[r²SCAN] YRh4Sn (F-43m): E_form = -0.5 eV/atom
[r²SCAN+rVV10] triclinic C14H15N3O4S (P-1, No. 2): E_form = -0.2 eV/atom
[r²SCAN] tetragonal CaMgRh2Ge2 (P4mm, No. 99): E_form = -0.7 eV/atom
[r²SCAN] hexagonal La3NiAlS7 (P6_3, No. 173): E_form = -2.0 eV/atom
[r²SCAN] monoclinic SrAg2ZnF6 (P2_1/c, No. 14): E_form = -2.5 eV/atom
[r²SCAN] rhombohedral TlNi2S3 (R-3m, No. 166): E_form = -0.5 eV/atom
[r²SCAN+U+rVV10] monoclinic CsMnCl4 (C2/m, No. 12): E_form = -1.6 eV/atom
[r²SCAN] hexagonal Al2C (P6_3/mmc, No. 194): E_form = -0.1 eV/atom
[r²SCAN] rhombohedral Sc2Zn16Si (R3m, No. 160): E_form = -0.2 eV/atom
[r²SCAN] monoclinic Ba3Cu2Ge4 (C2/m, No. 12): E_form = -0.5 eV/atom
[r²SCAN+rVV10] LuScCCl2 (P3m1): E_form = -1.9 eV/atom
[r²SCAN] BaAu2Sn2 (I4/mmm): E_form = -0.6 eV/atom
[r²SCAN] rhombohedral Pt4Ag (R-3m, No. 166): E_form = 0.0 eV/atom
[r²SCAN] CeBeGeH (P4/nmm): E_form = -0.6 eV/atom
[r²SCAN+rVV10] orthorhombic LaSeF (lanthanum fluoride selenide) (Pnma, No. 62): E_form = -3.3 eV/atom
[r²SCAN+rVV10] CsCe2CuS4 (Cmcm): E_form = -1.9 eV/atom
[r²SCAN+U] monoclinic KSr2NpBr8 (P2/m, No. 10): E_form = -2.2 eV/atom
[r²SCAN+rVV10] Cs3Ac2ScS6 (C2/m): E_form = -2.1 eV/atom
[r²SCAN+U] rhombohedral Ba4Mn3ThO12 (R-3m, No. 166): E_form = -2.9 eV/atom
[r²SCAN+rVV10] monoclinic AuGeTe (P2_1/c, No. 14): E_form = 0.0 eV/atom
[r²SCAN] tetragonal DyBi2O4Cl (P4/mmm, No. 123): E_form = -2.3 eV/atom
[r²SCAN] trigonal Cs3La(AsO4)2 (P-3m1, No. 164): E_form = -2.2 eV/atom
[r²SCAN] Cu3In (Pmmn): E_form = 0.0 eV/atom
[r²SCAN] Ni2RhCu (Cm): E_form = 0.0 eV/atom
[r²SCAN] monoclinic Ba3In2Al (P2_1/c, No. 14): E_form = -0.4 eV/atom
[r²SCAN] Hf2AgZn2 (P4/mbm): E_form = -0.2 eV/atom
[r²SCAN] orthorhombic Fe5Co6Rh (Cmmm, No. 65): E_form = -0.2 eV/atom
[r²SCAN+rVV10] monoclinic Tl3P11 (Cm, No. 8): E_form = 0.0 eV/atom
[r²SCAN] tetragonal Zr4CoPt (I422, No. 97): E_form = -0.5 eV/atom
[r²SCAN] orthorhombic YIrIn2 (Cmcm, No. 63): E_form = -0.7 eV/atom
[r²SCAN+U] BaMnV2O8 (P-3): E_form = -2.5 eV/atom
[r²SCAN+rVV10] monoclinic TlSrO2Br (P2_1/m, No. 11): E_form = -1.7 eV/atom